When a neutral P atom on C's site in bare diamond(001) (2×1) surface (slab model with a 1.01 nm² lateral cell) is calculated with RPBE//r²SCAN+rVV10 (remark: r2SCAN+rVV10 missed its lab check; a carrier lies partly on the slab's underside; its electronic state is in doubt; the reference's carrier lies at the surface, so it depends on that one's depth), the segregation energy from the ninth atomic layer to the third atomic layer (between the dimer rows) (negative if favourable) is -2.39 eV, the segregation energy from the ninth atomic layer to the fourth atomic layer (between the dimer rows) (negative if favourable) is -1.67 eV, the segregation energy from the ninth atomic layer to the fourth atomic layer (under a dimer row) (negative if favourable) is 0.02 eV and the segregation energy from the ninth atomic layer to the sixth atomic layer (negative if favourable) is -0.39 eV.

We ran HSE06-D3(BJ)//r²SCAN+rVV10 on a neutral Sn atom on C's site in bare diamond(001) (2×1) surface (slab model with a 1.01 nm² lateral cell) (remark: r2SCAN+rVV10 missed its lab check; includes a rearrangement of the surface) and found that its segregation energy from the ninth atomic layer to the third atomic layer (between the dimer rows) (negative if favourable) is -4.20 eV and its segregation energy from the ninth atomic layer to the fourth atomic layer (under a dimer row) (negative if favourable) is 1.90 eV.